CH2(ads) on Ru(0001) at a preadsorbed DMBD coverage of 1.3 nm⁻², 1.59 nm² cell, dmbd: 2,3-dimethylbutadiene by optB88-vdW//rev-vdW-DF2 (remark: the same calculation in rev-vdW-DF2 missed its lab check on clean surfaces; the clean surface's cell may differ in width) → weakening of adsorption relative to the clean surface (positive if weaker) 0.11 eV
Bi3 Sb1 Te6 (#166), chromium interstitial, an ordered alloy by r2SCAN+rVV10 → Bader charge of the Cr atom in charge state +3 1.02 e, Bader charge of the Cr atom in charge state +2 0.95 e, Bader charge of the Cr atom in charge state +1 0.85 e
pristine (110) face of RuAl, ordered monolayer of the phosphonic acid C4H11O3P (R-PO(OH)2 → RPO3* + H2, R = butyl) by optB88-vdW on rev-vdW-DF2 geometries (remark: not checked against measurements; r2SCAN+rVV10's magnetism here may be an artefact; a small difference, which magnifies errors; at one density or more, the molecules pull a cation off the surface, and may etch it) → reaction energy ΔE_r per molecule inserted into the monolayer (from 3.19 to 3.99 molecules/nm², negative if downhill) 0.8 eV
hydroxylated monoclinic HfO2 (-111) facet with 2.3 terminal OH and 2.3 μ-OH groups per nm², surface Hf atom (bonded to 5 O, and to S of the adsorbate; 1.6 Å below the adsorbate-free surface's top heavy atom) beside adsorbed atomic S, coverage 0.76 per nm² by HSE06 ΔSCF on r2SCAN+rVV10 geometries (remark: its lab check passed, but had no case like this; a bond of the surface opens; less sure for a transition metal in a compound) → E_B(Hf 4f7/2) − E_B(substrate Hf 4f7/2) 0.02 eV
bare alpha-Al2O3(0001), etch step Cl2(g) → Cl (on 1 Al) + Cl (on 1 O), with the surface's O-Al formed (Cl2 breaking its Cl-Cl bond), 1.37 nm² cell by r2SCAN+rVV10 (remark: not checked against measurements) → adsorption energy of the reactant in the initial state, negative when bound -0.67 eV, reaction energy referenced to the separated reactants -0.96 eV
amorphous SiO2 with 4.1 F per nm², etch step (*O)SiF3 + COF2(g) → *OCOF + SiF4(g) (COF2 breaking the last Si-O back bond; once the site has reacted with 2 HF), at the Si that starts bonded to F at 1.56, F at 1.57, F at 1.57 and O at 1.60 Å, whose 1.60 Å bond breaks, 1.45 nm² cell by r2SCAN+rVV10 (remark: one edge is a state of the slab's back; one patch of a glass that a learned potential made; one site of one small amorphous model; the surface is metastable, as it has a lower form) → slab HOMO energy vs. vacuum before the reaction step -8.70 eV, lowest unoccupied orbital energy of the initial slab on the absolute vacuum scale -2.14 eV, highest occupied orbital energy ε_HOMO of the slab relative to E_vac (post-step, any volatile product removed) -8.64 eV
reactant-side complex (gas-phase protolysis, SnCl2 + CH3CH2OH → Sn(CH3CH2O)Cl + HCl), singlet by ωB97X-D3(BJ) → H-Cl internuclear distance for the bond formed in going from reactants to products 2.52 Å, MBO(H–Cl) for the bond formed during the reaction 0.05
4H-SiC(0001):H, one H atom per outermost Si, reaction Si-H* + InMe3 → Si-InMe2* + CH4 (ligand exchange on a hydrogen-ended surface), 0.98 nm² cell by transition-state theory on r2SCAN+rVV10 (remark: not checked against measurements; on the hexagonally stacked one of this polytype's two terraces) → log_10 k(300 °C) for barrier crossing by the adsorbed reactant (k in s⁻¹) -2.2, log_10 k(400 °C) for barrier crossing by the adsorbed reactant (k in s⁻¹) 0.0
Mg1 O2 Zn1 (#26), hydrogen on the oxygen site, an ordered alloy, on the 2a site with 2 Mg + 2 Zn neighbours at a mean 1.98 Å, with the pure elements as reservoirs by HSE (remark: not checked against measurements) → formation energy (E_F = E_g/2) 3.32 eV, stable charge state q at midgap E_F 1 e, E_form at the VBM (q = +1) 1.39 eV
2H-MoTe2 (P63/mmc), interstitial Ni by r2SCAN+rVV10 with HSE06 band edges (remark: a lower state may be missing; less sure for a partly filled d or f shell) → (+1/0) donor level above the valence band 0.31 eV, (+1/0) donor level below the conduction band 0.88 eV
wurtzite AlN (P63mc), C on N's site next to Ti on Al's site, charge 0, C3v symmetry, atom: the defect's C, with 1 Ti and 3 Al as neighbours by RPBE at r2SCAN's lattice → ω_E (stiffest axis, all other atoms clamped) 752 1/cm
wurtzite ZnO (P63mc), Mg on Zn's site next to interstitial Li, charge +1, Cs symmetry, local vibrational mode: the highest of 5 by HSE06 at r2SCAN's lattice (remark: its lab check passed, but had no case like this; may lie within the host's longitudinal optical band) → harmonic frequency 607 1/cm
polar orthorhombic ZrO2 (space group Pca2_1) with 3.12% of the cations replaced by Si and 3.12% by Ti, stress-free, one quasi-random Zr30SiTiO64 cell, single domain, axis 1 the long one and 3 along the polarization as counted from fluorite by DFT-LDA (remark: not checked against measurements; the polar phase is strongly distorted) → C44 69 GPa, C55 51 GPa, C66 79 GPa
indium(III) phosphide (InP) (#216), ordered alloy with Y on 1 of 8 In sites, neutral In7YP8 cell of symmetry F-43m by r²SCAN → average lattice constant a (per host unit cell) 5.962 Å
the reaction Ir(MeCp)(chd)* → Ir(chd)* + (MeCp)* on Ir(211) precovered with 1.6 (MeCp) per nm², 1.82 nm² cell, chd: 1,3-cyclohexadiene by harmonic transition-state theory on rev-vdW-DF2 (remark: this method missed its lab check on clean surfaces' barriers; an adsorbate's ring lies on the surface, and has nearly left its metal; may be too fast, as any rise to the separated fragments isn't counted) → base-10 logarithm of the forward reaction rate constant in s⁻¹ at 200 °C 8.0, base-10 logarithm of the forward reaction rate constant in s⁻¹ at 300 °C 9.0, base-10 logarithm of the forward reaction rate constant in s⁻¹ at 400 °C 9.7
O2 adsorbed on H-terminated Ge(111), with one H on each top Ge atom, coverage 0.80 per nm², intact by r2SCAN+rVV10 (remark: at best metastable, as a reacted form is lower in r2SCAN+rVV10) → energy cost of deforming the surface to its adsorbed geometry 0.00 eV, adsorbate distortion energy 0.00 eV, ΔE_int of the deformed adsorbate and slab -0.07 eV, nonlocal dispersion contribution to the adsorption energy -0.06 eV, change in zero-point vibrational energy on adsorption 0.01 eV, highest normal-mode wavenumber of the adsorbate in the harmonic approximation 1620 1/cm
amorphous indium gallium oxide with an atomic In:Ga ratio of 1:2, O atom (bonded to 3 In and 1 Ga; 3.33 Å from the defect) at an O vacancy (charge 0; the missing O was bonded to 2 In and 2 Ga; nearest metals Ga at 1.5 Å, In at 1.8 Å, In at 2.2 Å, Ga at 2.5 Å and Ga at 3.7 Å) by r²SCAN (remark: not checked against measurements; a learned potential made the glass; with the core hole its sign may differ) → initial-state chemical shift of the O 1s binding energy from its mean in the defect-free film -0.06 eV, O 1s binding energy shift in the initial-state approximation, relative to the same atom without the defect 0.13 eV
amorphous indium zinc oxide with an atomic In:Zn ratio of 5:1, O atom (bonded to 4 In; 2.73 Å from the defect) at an O vacancy (charge +2; the missing O was bonded to 4 In; nearest metals In at 2.4 Å, In at 2.4 Å, In at 2.5 Å, In at 2.6 Å and Zn at 3.7 Å) by HSE06 on r2SCAN geometries (remark: such values missed their lab check; a learned potential made the glass) → ¹⁷O quadrupole coupling constant (C_Q) -2.46 MHz
vacant O site with NH introduced, near the interface of amorphous HfO2 on amorphous Al2O3, 0.1 Å into the amorphous Al2O3 from interface 1 by HSE (remark: one site in one model; the passivant doesn't stay bonded at the defect) → net spin moment, q = +6 0.00 μB
short-circuited Ir(111)/Hf0.5Zr0.5O2(111)/Ir(111) capacitor with the film in the ferroelectric Pca2_1 phase, 10 cation planes thick, ordered alloy, fcc Ir strained to fit the film, abrupt single-domain model, polarization counted from cubic fluorite by PBEsol on r2SCAN+rVV10 geometries (remark: not checked against measurements) → internal electric field along the film normal (positive along the polarization) 0.5 MV/cm
O3 adsorbed on GaN(0001), with three F for every four top Ga atoms, coverage 0.95 per nm², intact by HSE06-D3//r2SCAN+rVV10 (remark: not checked against measurements; the gap nearly closes, so it's sensitive to the cell and method; the slab has an unscreened polarization field; a bond of the surface opens) → adsorption energy (negative if bound) -0.21 eV
elemental silicon (Si), pair made of interstitial silicon and antimony at a substitutional site, net spin 1 μB at charge +2 and 0 μB at charge +1 by HSE (remark: it has rearranged away from the named sites; the pair isn't bound at some charges; such barriers missed their lab check, and real ones can be far lower) → Marcus electron-capture barrier, q = +2 0.56 eV, Marcus activation energy for hole capture by the defect in charge state +1 0.01 eV
silicon-rich amorphous SiN:H containing 13 at.% hydrogen (modeled as Si52N56H16), reaction Si-N + HCl → Si-Cl + H-N of one molecule with one Si-N bond, at one 1.76 Å bond picked for a low product, with the attacked Si bonded to 1 H, 2 N and 1 Si, and the leaving N to 3 Si at angles of 119° and 125° to the bond by PBE0-D3(BJ) on r2SCAN+rVV10 geometries (remark: the glass is a bond-switching model) → theoretical E_g (Γ point, unreacted cell without the molecule) 4.08 eV, theoretical Γ-point band gap of the supercell in the pre-reaction complex 4.09 eV, theoretical Γ–Γ gap of the periodic cell in the product configuration 4.18 eV
monoclinic (P21/c) ZrO2 with V on 6.25% of the cation sites and N on 3.12% of the anion sites, stress-free, one quasi-random Zr30V2O62N2 cell by HSE06 on r2SCAN+rVV10 geometries (remark: not checked against measurements) → HOMO energy relative to the polar Pca2_1 phase, anion-aligned -0.07 eV, anion-aligned conduction band edge, with the polar Pca21 phase's conduction band edge as zero 0.12 eV
Al replacing Ni at the coincident-site interface formed by Si-terminated NiSi2(111) and Ta-terminated WC-type TaN(0001), one solute atom per 0.88 nm², matched at 7:12 surface cells, rotated by 10.9°, TaN strained by -1% and -1% by r²SCAN (remark: not checked against measurements; an idealized interface, with no sites tried inside the TaN) → minimum segregation energy over all sites, relative to a substitutional site in bulk NiSi2 (negative if bound) -1.24 eV
protonolysis reaction Ti(CH3)Cl3 + (CH3)2NNH2 → Ti(CH3N(CH3)NH)Cl3 + CH4 in the gas phase by ωB97X-D3(BJ) → activation entropy at 298 K and 1 bar relative to the separated reactants on the singlet surface -193.9 J/(mol K), ΔE_ZPE (singlet TS minus separated reactants) -1.7 kJ mol⁻¹
amorphous InGaZnO_x (In/Ga/Zn molar ratio 3/1/1), Ga atom (neighbours O at 1.82, 1.83 and 1.84 Å; H at 1.59 Å; nearest metal In at 2.84 Å; 1.59 Å from the defect) at an O vacancy holding one H (charge +1; as H on metal; the missing O was bonded to 2 In, 1 Ga and 1 Zn; nearest metals Ga at 1.8 Å, Zn at 2.3 Å, In at 2.6 Å, In at 2.9 Å and In at 3.1 Å) by r²SCAN (remark: not checked against measurements; a learned potential made the glass; without the cell's charged background, about 0.2 eV higher per unit of positive charge; with the core hole its sign may differ) → initial-state chemical shift of the Ga 1s binding energy from its mean in the defect-free film 0.02 eV, Ga 1s binding energy shift in the initial-state approximation, relative to the same atom without the defect 0.28 eV
N5 Ta4 (#87), manganese on the tantalum site by optB86b-vdW on r2SCAN geometries (remark: not checked against measurements) → solution energy of Mn relative to bulk Mn and bulk Ta 2.31 eV
shorted thin-film capacitor of wurtzite-structured ZnO(0001) with N-terminated VN(111) as top and bottom electrodes, 8 cation planes thick, rock-salt VN strained to fit the film, abrupt single-domain model by LDA on r2SCAN+rVV10 geometries (remark: not checked against measurements; an electrode reconstructed; a band edge is near the Fermi level in r2SCAN+rVV10, so carriers may spill into the film) → internal electric field along the film normal (positive along the polarization) -3.9 MV/cm
a 6-atom Zn cluster on β-Si3N4(10-10) with 4.5 NH2 and 4.5 NH per nm², lowest form found, unreacted with the surface by HSE06+D3(BJ)//r2SCAN+rVV10 (remark: the same calculation in r2SCAN+rVV10 missed its lab check; a lower structure may have been missed) → −E_form per atom of the adsorbed cluster, relative to isolated adatoms (positive = stable) 0.17 eV, energy released per atom on forming the adsorbed cluster from free gas-phase atoms (positive if exothermic) 0.57 eV, energy required to break up into separate 4- and 2-atom clusters on the surface 0.22 eV
bixbyite indium sesquioxide (#206), pair made of nitrogen on the oxygen site and molybdenum on the indium site, charge +2, on the In site with 6 O at 2.13 to 2.23 Å by r²SCAN → O Bader charge (one atom, 2.1 Å from the defect center) -1.19 e, Bader charge of one O atom 2.3 Å from the defect center (lower value of the 2 types at that distance) -1.27 e, partial charge q from Bader analysis of one O atom 2.3 Å away from the defect center, the higher in signed value of 2 types there -1.17 e, O Bader charge (one atom, 2.4 Å from the defect center) -1.18 e, In Bader charge (one atom, 2.8 Å from the defect center) 1.92 e, In Bader charge averaged over 2 atoms located 3.0 Å from the center of the defect 1.92 e
zinc-blende GaP (F-43m), N on P's site next to a vacancy of Ga, charge -1, spin 1, about C3v symmetry, nucleus: P with 4 Ga at 2.36 to 2.39 Å, 3.93 Å from the atom with the most spin, mean of 6 alike by PBEsol on HSE06 geometries (remark: the isotropic part lacks core polarization; in a test radical the isotropic part was over 25% off the all-electron value) → ³¹P Fermi contact hyperfine constant 13.9 MHz, anisotropic part of the ³¹P hyperfine tensor, (A∥ − a_iso)/2 8.21 MHz